First-principles data

Compound; Symmetry; Functional; Cell volume per atom [Å^3/atom]
trigonal Hg₃ZrS₂F₆; P3̄m1; r2SCAN; 19.0
FePdPtAg; P4mm; r2SCAN; 15.1
tetragonal Sc₄Sb₂O; I4/mmm; r2SCAN; 20.0
orthorhombic strontium phosphide (Sr₄P); Fdd2; r²SCAN+rVV10; 45.2